Within ωB97M-V//r2SCAN+rVV10, AlMe3 adsorbed on amorphous SiO2 with 4.1 F per nm² (molecularly adsorbed at 0.69 per nm²) (remark: not checked against measurements; one small patch, and a learned potential made the glass; the surface is metastable, as it has a lower form; at best metastable, as a reacted form is lower in r2SCAN+rVV10) is found to have an E$_{ads}$ (vs. ½ Al2Me6) of -0.12 eV.
one He atom on free-standing monolayer 1H-MoS2 with two S vacancies, one in each face and as close as they can be was studied in RPBE-D3(0) on r2SCAN+rVV10 geometries (remark: r2SCAN+rVV10 missed its lab check on the few such cases measured), where its E$_{ad}$ at the equilibrium physisorption distance (negative means bound) equals -0.030 eV.
Within HSE06-D3(BJ)//r2SCAN+rVV10, the reaction GaCl(g) → GaCl* (adsorption of a growth species) on clean Si(001)-(2×1) surface (2.36 nm² supercell) (remark: not checked against measurements) is found to have an adsorbate binding energy E$_b$ (negative if bound) of -1.67 eV.
Within RPBE//r2SCAN+rVV10, the reaction GaCH3(g) → GaCH3* (adsorption of a growth species) on clean InN (11-20) (1.40 nm² supercell) (remark: not checked against measurements) is found to have an adsorbate binding energy E$_b$ (negative if bound) of -1.62 eV.
BH$_3$ adsorbed at the bare (0001) face of α-Al$_2$O$_3$ (molecularly adsorbed at 0.73 per nm²) was studied in ωB97M-V//r2SCAN+rVV10 (remark: not checked against measurements), where its ΔE$_{ads}$ relative to ½ B$_2$H$_6$(g) equals -0.89 eV.
Within HSE06-D3//r2SCAN+rVV10, AlMe3 adsorbed on amorphous HfO2 with 6.7 F per nm² (molecularly adsorbed at 0.84 per nm²) (remark: not checked against measurements; one small patch, and a learned potential made the glass; the surface is metastable, as it has a lower form) is found to have an E$_{ads}$ (vs. ½ Al2Me6) of -1.32 eV.
Within r2SCAN+rVV10, AlMe3 adsorbed on hydroxylated tetragonal SrTiO3(001), SrO-ended, with 3.3 OH that bridge two Sr and 3.3 lattice OH per nm² (coverage 0.83 per nm², intact) (remark: not checked against measurements; the real surface's reconstruction is left out; the surface is metastable, as it has a lower form; a bond of the surface opens) is found to have an E$_{ads}$ (vs. ½ Al2Me6) of -2.07 eV.
Within rev-vdW-DF2, atomic carbon adsorbed on the silicon-terminated (111) surface of CoSi$_2$ (C at 2.0 at./nm², strongest binding site) (remark: this method missed its lab check on pure metals; the thin clean slab is slightly more stable with its upper planes slid) is found to have a C adsorption energy relative to gas-phase CH$_4$ − 2 H$_2$ (negative = exothermic) of 3.23 eV.
AlMe3 adsorbed on bare Ge(111), with adatoms and rest atoms (2×2) (coverage 0.60 per nm², intact) was studied in HSE06-D3//r2SCAN+rVV10 (remark: the same calculation in r2SCAN+rVV10 missed its lab check; at best metastable, as a reacted form is lower in r2SCAN+rVV10), where its E$_{ads}$ (vs. ½ Al2Me6) equals -0.57 eV.
an adsorbed Cl atom on the Ir(100) surface (Cl at 1.7 at./nm², strongest binding site) was studied in RPBE on rescaled rev-vdW-DF2 geometries (remark: the same calculation in rev-vdW-DF2 missed its lab check on pure metals; the real surface reconstructs, unlike this one), where its adsorption energy (Cl taken from gaseous HCl minus ½ H2, negative if exothermic) equals -0.74 eV.
Within vdW-DF2, AlCl3 adsorbed on bare TiN(100) (coverage 0.86 per nm², intact) (remark: the same calculation in r2SCAN+rVV10 missed its lab check) is found to have a ΔE$_{ads}$ relative to ½ Al$_2$Cl$_6$(g) of -1.77 eV.
AlMe2Cl adsorbed on bare rutile GeO2(110) (molecularly adsorbed at 0.93 per nm²) was studied in HSE06-D3//r2SCAN+rVV10 (remark: not checked against measurements; depends on the slab's thickness; at best metastable, as a reacted form is lower in r2SCAN+rVV10), where its adsorption energy relative to half a free dimethylaluminium chloride molecule, [AlMe2Cl]2 equals -1.74 eV.
Within HSE06-D3//r2SCAN+rVV10, AlMe3 adsorbed on bare rutile TiO2(110) (molecularly adsorbed at 0.87 per nm²) (remark: not checked against measurements; partly dissociated, with a bond stretched by over 18%; depends on the slab's thickness; at best metastable, as a reacted form is lower in r2SCAN+rVV10) is found to have an E$_{ads}$ (vs. ½ Al2Me6) of -1.21 eV.
Within RPBE-D3//r2SCAN+rVV10, AlMe2Cl adsorbed on Si0.5Ge0.5(100), with OH on each dimer's Si and H on its Ge, on alternate sides of the row (molecularly adsorbed at 0.82 per nm²) (remark: not checked against measurements; one random arrangement of the alloy) is found to have an adsorption energy relative to half a free dimethylaluminium chloride molecule, [AlMe2Cl]2 of -0.77 eV.
Within rev-vdW-DF2//r2SCAN+rVV10, the reaction InCH3(g) → InCH3* (adsorption of a growth species) on clean GaAs(001)-c(4×4)β (1.28 nm² cell) (remark: not checked against measurements; a bond of the slab itself opens) is found to have an adsorbate binding energy E$_b$ (negative if bound) of -1.42 eV.
one He atom on free-standing pristine monolayer 1T-PtSe2 was studied in rev-vdW-DF2 on r2SCAN+rVV10 geometries (remark: r2SCAN+rVV10 missed its lab check on the few such cases measured), where its E$_{ad}$ at the equilibrium physisorption distance (negative means bound) equals -0.013 eV.
Within BEEF-vdW on rescaled rev-vdW-DF2 geometries, an adsorbed H atom on the Pd(100) surface (H at 1.6 at./nm², strongest binding site) (remark: the same calculation in rev-vdW-DF2 missed its lab check on pure metals) is found to have an E$_{ad}$ of H with μ_H = ½ E(H$_2$) (gas-phase molecule, E$_{ad}$ < 0 exothermic) of -0.23 eV.
BH$_3$/m-ZrO$_2$(-111) (clean surface) (molecularly adsorbed at 0.75 per nm²) was studied in rev-vdW-DF2//r2SCAN+rVV10 (remark: not checked against measurements), where its ΔE$_{ads}$ relative to ½ B$_2$H$_6$(g) equals -1.18 eV.
AlMe2Cl adsorbed on 4H-SiC(000-1), with one H on each top C atom (molecularly adsorbed at 1.02 per nm²) was studied in rev-vdW-DF2//r2SCAN+rVV10 (remark: not checked against measurements), where its adsorption energy relative to half a free dimethylaluminium chloride molecule, [AlMe2Cl]2 equals 0.22 eV.
Within HSE06-D3(BJ)//r2SCAN+rVV10, the reaction GaH(g) → GaH* (adsorption of a growth species) on clean GaN (10-10) (1.32 nm² supercell) (remark: not checked against measurements) is found to have an adsorbate binding energy E$_b$ (negative if bound) of -2.62 eV.
amorphous Si3N4 with 4.3 NH2 and 4.3 NH per nm², with adsorbed AlCl3 (associative (non-dissociative) adsorption at 0.86 nm⁻²) was studied in RPBE-D3//r2SCAN+rVV10 (remark: not checked against measurements; one small patch, and a learned potential made the glass; the surface is metastable, as it has a lower form), where its ΔE$_{ads}$ relative to ½ Al$_2$Cl$_6$(g) equals -1.77 eV.
Within r2SCAN+rVV10, AlCl3 on the fluorinated (0001) surface of wurtzite ZnO, bridging F density 5.6 nm⁻² (associative (non-dissociative) adsorption at 0.92 nm⁻²) (remark: not checked against measurements; partly dissociated, with a bond stretched by over 18%; the slab has an unscreened polarization field; at best metastable, as a reacted form is lower in r2SCAN+rVV10; a bond of the surface opens) is found to have a ΔE$_{ads}$ relative to ½ Al$_2$Cl$_6$(g) of -2.96 eV.
Within rev-vdW-DF2 on r2SCAN+rVV10 geometries, a single CO$_2$ molecule on freestanding monolayer h-BN with a pore formed by removing one N atom and its three neighbors and replacing the 6 edge atoms with O (remark: r2SCAN+rVV10 missed its lab check on the few such cases measured) is found to have an E$_{ad}$ at the equilibrium physisorption distance (negative means bound) of -0.210 eV and an energy at the in-pore minimum relative to the free gas of 0.164 eV.
AlCl3 adsorbate on bixbyite In2O3(111) bearing 3.4 bridging F per nm² from fluorination (associative (non-dissociative) adsorption at 0.56 nm⁻²) was studied in RPBE-D3//r2SCAN+rVV10 (remark: not checked against measurements; a bond of the surface opens), where its ΔE$_{ads}$ relative to ½ Al$_2$Cl$_6$(g) equals -1.58 eV.
The reaction InCl(g) → InCl* (adsorption of a growth species) on bare GaP(110) (cell area 1.25 nm²) was studied in RPBE//r2SCAN+rVV10 (remark: not checked against measurements), where its adsorption energy (negative if bound) equals -0.42 eV.
AlCl3 adsorbed on bare InAs(110) (coverage 0.64 per nm², intact) was studied in ωB97M-V//r2SCAN+rVV10 (remark: the same calculation in r2SCAN+rVV10 missed its lab check), where its ΔE$_{ads}$ relative to ½ Al$_2$Cl$_6$(g) equals -1.49 eV.
Within RPBE-D3(0) on r2SCAN+rVV10 geometries, one NH3 molecule on free-standing graphene with a six-atom hole (one ring) whose 6 rim atoms are replaced by O (remark: r2SCAN+rVV10 missed its lab check on the few such cases measured) is found to have an E$_{ad}$ at the equilibrium physisorption distance (negative means bound) of -0.209 eV.
one N2 molecule on free-standing pristine monolayer 1H-MoS2 was studied in RPBE-D3(0) on r2SCAN+rVV10 geometries (remark: r2SCAN+rVV10 missed its lab check on the few such cases measured), where its E$_{ad}$ at the equilibrium physisorption distance (negative means bound) equals -0.110 eV.
AlMe3 adsorbed on bare hexagonal La2O3(0001) (coverage 0.83 per nm², intact) was studied in r2SCAN+rVV10 (remark: not checked against measurements), where its E$_{ads}$ (vs. ½ Al2Me6) equals -1.99 eV.
The reaction GaCl(g) → GaCl* (adsorption of a growth species) on clean AlN(0001) with a 2×2 Al-adatom reconstruction (1.00 nm² supercell) was studied in r2SCAN+rVV10 (remark: not checked against measurements; includes a rearrangement of the surface), where its adsorbate binding energy E$_b$ (negative if bound) equals -2.48 eV.
a free-standing h-BN monolayer with one B vacancy and one Ne atom on its surface was studied in rev-vdW-DF2 on r2SCAN+rVV10 geometries (remark: r2SCAN+rVV10 missed its lab check on the few such cases measured), where its E$_{ad}$ at the equilibrium physisorption distance (negative means bound) equals -0.039 eV.
Al(CH3)3 on a clean W(110) slab (molecularly adsorbed at 0.88 per nm²) was studied in vdW-DF2 (remark: the same calculation in r2SCAN+rVV10 missed its lab check; at best metastable, as a reacted form is lower in r2SCAN+rVV10), where its E$_{ads}$ (vs. ½ Al2Me6) equals -0.60 eV.